Benchmark for Y2Co14B (P42/mnm)

### Net moment
| source | value | notes |
|---|---|---|
| r²SCAN | 1.274 μB/atom | calculated |
| expt. | 1.08 μB | saturation moment per atom, 295 K |